Q: What does r2SCAN molecular dynamics give for one impact of a neutral 15 eV Ar atom on clean TiN(100) surface (incident along the normal, aimed at a point 0.1 Å from the highest Ti atom, on a line that passes 0.10 Å from Ti 0.2 Å below the top and 0.10 Å from N 2.2 Å below the top, slab at 0 K, at the moment of the greatest force on the projectile) (remark: one trajectory, not a mean)?
A: The force experienced by the projectile is 34.9 eV/Å, the separation between the projectile and its nearest Ti neighbour is 1.66 angstrom, the projectile depth d below the host's uppermost atom (d < 0 above it) is -1.33 angstrom and the kinetic energy of the projectile is 1.48 eV.

Task: estimate the r2SCAN molecular dynamics result for one impact of a neutral 25 eV Ne atom on bare W(110) (incident along the normal, on a line that passes 0.87 Å from W at the top and 0.84 Å from W 2.1 Å below the top, slab at 0 K, at the moment of the greatest force on the projectile) (remark: one trajectory, not a mean).
Answer: force experienced by the projectile 61.8 eV/Å, separation between the projectile and its nearest W neighbour 1.41 angstrom, projectile depth d below the host's uppermost atom (d < 0 above it) -0.98 angstrom and kinetic energy of the projectile 6.28 eV

Q: What does r2SCAN molecular dynamics give for one impact of a neutral 50 eV Ar atom on Si(111), with one H on each top Si atom, after 7.8 exchanges per nm² of H for Cl (incident along the normal, on a line that passes 1.72 Å from Cl 2.1 Å above the top and 1.72 Å from Si at the top, slab at 0 K, at the moment of the greatest force on the projectile) (remark: one trajectory, not a mean)?
A: The force experienced by the projectile is 44.8 eV/Å, the separation between the projectile and its nearest Si neighbour is 1.49 angstrom and the kinetic energy of the projectile is 13.56 eV.